Al(CH3CH(CH2)CH3)(N(CH3)2) adsorbed on Al-terminated Al3Ti(110) by rev-vdW-DF2 → net Bader charge on the adsorbate -0.47 e, work function change on adsorption (one adsorbate per 1.4 nm²) -0.44 eV, highest harmonic wavenumber of the adsorbate 2997 cm-1
gaseous TaMeCl3, name: trichloro(methyl)tantalum by CCSD(T)//ωB97X-D3(BJ) (remark: not checked against measurements) → vertical ionization energy 7.24 eV, adiabatic ionization energy 6.81 eV, vertical electron affinity 1.10 eV
gaseous triethylborane (BEt3), B atom (bonded to 3 C), isolated gas-phase molecule by RPBE ΔSCF on r2SCAN+rVV10 geometries → core-level B 1s binding energy (from the vacuum level, calibrated to one measured line) 195.56 eV, core-level B 1s binding-energy shift (relative to B bonded to 3 Cl in gaseous BCl3) -4.42 eV
amorphous InGaZnO4 of low density (5.53 g/cm³), 13 non-hydroxyl O atoms (those within 4 Å of the defect) at interstitial H (charge +1; as a hydroxyl; nearest metals In at 2.6 Å, In at 2.6 Å, Zn at 2.8 Å, Ga at 3.0 Å and Ga at 3.0 Å) by r2SCAN (remark: not checked against measurements; a learned potential made the glass; without the cell's charged background, about 0.2 eV higher per unit of positive charge) → mean initial-state O 1s binding-energy shift (relative to the same atoms without the defect) 0.14 eV
CH₃CHCH₂ on Rh(111) by r2SCAN+rVV10//rev-vdW-DF2 (remark: the same calculation in rev-vdW-DF2 missed its lab check; the slab's lower magnetic state isn't used) → adsorption energy (negative if bound) -1.54 eV, formation energy (against CH4(g) and H2(g)) 1.62 eV
In₂O₃ in the amorphous phase, In atom (bonded to 6 O; to 5 O without the defect; 3.91 Å from the defect) at interstitial H (charge -1; as a hydroxyl; nearest metals In at 2.2 Å, In at 2.4 Å, In at 2.5 Å, In at 3.0 Å and In at 3.4 Å) by LAK on r2SCAN geometries (remark: such values missed their lab check, which had only other elements; a learned potential made the glass; it may ionize in a larger cell; metals trap two of the electrons, and in HSE06 such forms are almost never as stable as charge +1) → quadrupole coupling C_Q of ¹¹⁵In 304 MHz
nitrogen dangling bond (two silicon neighbors) with added hydrogen close to the interface between Si₃N₄ and (001) silicon, in the amorphous Si₃N₄, 0.4 Å away from interface 1 by HSE06 (remark: one site in one model; the defect moves or rebonds away from this site; a lower structure may be missing; not checked against measurements) → binding energy (positive if bound) relative to a free H atom (charge 0 before and after) 3.31 eV, binding energy (positive if bound) relative to a free H atom (Fermi level at the VBM of Si) 3.02 eV, binding energy (positive if bound) relative to a free H atom (Fermi level at mid-gap of Si) 3.31 eV, binding energy (positive if bound) relative to a free H atom (Fermi level at the CBM of Si) 2.77 eV
gaseous SbCl2(OEt) by PBE0-D3(BJ) → Sb-Cl distance (centre to ligand) 2.352 Å, Sb-O distance (centre to ligand) 1.923 Å, intrinsic atomic orbital charge on the central Sb 1.21 e, Bader charge on the central Sb 1.72 e